Simulation summary

Calculations on a sheet of Pt3Te2 (+1% equibiaxial in-plane strain) with GGA-PBE yield a lowest optical phonon at the zone centre (negative if imaginary) of -34.83 cm⁻¹.
Calculations on MoAsBr (R3m) with r2SCAN+rVV10 yield a lowest optical phonon at the zone centre (negative if imaginary) of 145.0 cm⁻¹.